* Sc5CoGa4 (P4/mmm), -3% biaxial strain in the (001) plane, other dimensions held: DFT-PBEsol mean in-plane stress σ_∥ (positive = tensile) -6.867 GPa
* Mg2Cd4Se4TeS (Cm): DFT-PBEsol directionally averaged hole effective mass (harmonic mean) 0.287 mₑ
* orthorhombic Fe2Pd3Pt2Ni intermetallic (Amm2), lattice fixed to that of Fe2Co3Pt2Ni: DFT-PBEsol calculated band gap 0.00 eV
* tetragonal RuRh2In3 intermetallic (I4/mmm), I4/mmm atomic arrangement with 67% mixed pairs: DFT (LDA) (remark: doubtful: it includes the strain energy of another functional's geometry) formation energy from the elements -0.25 eV atom⁻¹
* tetragonal Ta4Ru5Al intermetallic (P4/mmm): DFT-r2SCAN volume per atom 15.3 A^3/atom
* WMo5N3 (P3m1): mBEEF D(E) averaged from about 0.2 eV below to about 0.2 eV above E_F 0.539 states/eV per atom
* cubic chromium indium silicide Cr6InSi (Pm-3): PET-OMat-S (machine-learned potential) formation energy from the elements 0.09 eV atom⁻¹
* hexagonal hafnium aluminum carbide Hf4AlC3 (P63/mmc): DFT-r2SCAN reflectance at 589 nm 51.13 %, refractive index n (λ = 589 nm) 3.476, 589 nm extinction coefficient 2.901, refractive index n (λ = 193 nm) 1.919, 193 nm extinction coefficient 1.777
* orthorhombic Au2CdGeTe4 (Amm2): MACE-MPA-0 (machine-learned potential) lowest Γ-point phonon frequency excluding acoustic modes (imaginary reported as negative) 12.08 cm⁻¹
* Cd5OTe4 (I-4m2): SevenNet-0+D3(BJ) (machine-learned potential) (remark: doubtful: it relaxed to a cell whose proportions differ from the given one's by over 8%) volume per atom 30.1 A^3/atom
* tetragonal SrLi2SiTe4 (P-421m): DFT-r2SCAN total energy with respect to the I-42m-ordered phase 301.2 meV per atom
* monoclinic C14H18Ag2Cl4N2 (C2/m), -1.5% isotropic strain within the (001) plane: rVV10 strain energy per atom 0.500 meV per atom, mean in-plane stress σ_∥ (positive = tensile) -0.497 GPa